Simulation summary

According to TASK, a (10-10) slab of K$_2$HfH$_6$ (P-62m, hexagonal) (21.7 Å thick) has an ionization potential of 3.78 eV.